compound  symmetry  system  theory  remark  result
Ba  Fm$\bar{3}$m  -  RPBE  -  electronic density of states near the Fermi level (within about 0.4 eV) 1.263 states/eV per atom; ħω_p (directional average) 3.314 eV; orientationally averaged ρλ figure of merit 20.46 10⁻¹⁶ Ω m²; energy relative to bcc 148.6 meV per atom
B2 YAu  -  -  DFT-PBEsol  -  electronic density of states near the Fermi level (within about 0.4 eV) 0.671 states/eV per atom; isotropic shear modulus μ (Hill approximation) 35.74 GPa; E$_{Hill}$ 95.43 GPa; highest phonon frequency at q = 0 for the cell used in the calculation 145.1 cm-1; ν (Hill average) 0.335; longitudinal sound velocity v$_l$ (polycrystalline) 3.681 km s⁻¹
ZrInN$_2$  P4/nmm  2/2 SL  DFT-PBEsol  -  electronic density of states near the Fermi level (within about 0.4 eV) 0.196 states/eV per atom
YMg  R$\bar{3}$m  -  WC  -  electronic density of states near the Fermi level (within about 0.4 eV) 1.053 states/eV per atom
Y2ZnCu  Fm-3m  -  DFT-PBEsol  doubtful  electronic density of states near the Fermi level (within about 0.4 eV) 0.853 states/eV per atom
Ir  -  -  SCAN  -  electronic density of states near the Fermi level (within about 0.4 eV) 0.797 states/eV per atom
NiAl  R$\bar{3}$m  -  DFT (LDA)  -  electronic density of states near the Fermi level (within about 0.4 eV) 0.418 states/eV per atom
HfTiN$_2$  P4/mmm  -  DFT (LDA)  -  electronic density of states near the Fermi level (within about 0.4 eV) 0.385 states/eV per atom; energy of mixing ΔE$_{mix}$ (reference states: TiN and HfN, both in space group Fm$\bar{3}$m) 39.42 meV per atom